Calculated properties

We ran r2SCAN meta-GGA on orthorhombic Ag3 Au1 (space group #63) and found that its calculated band gap is 0.0 eV. When orthorhombic lithium indium telluride (space group #58) is calculated with HSE06 hybrid DFT, the calculated band gap is 0.7 eV. In the lab, LiInTe2 (chalcopyrite, I-42d) shows a band gap of 1.46 eV.